{"formula": "Hf", "sg": "P63/mmc", "case": "indium diffusion by exchange with a vacancy, substitutional on the Hf site, paired with V_Hf", "xc": "r²SCAN", "magnetic moment of In at the transition state [μB]": 0, "relaxation volume at the saddle point [Å3]": -6.4, "shortest In-Hf interatomic distance at the saddle point [Å]": 2.91}